* InCuPd2Sc4 in R-3m, no. 166: MACE-MPA-0 (machine-learned potential) bulk modulus B0 77 GPa
* Al16WMoTa2Ti4 in Pm, no. 6: PET-OMAD-S (machine-learned potential) bulk modulus B0 119 GPa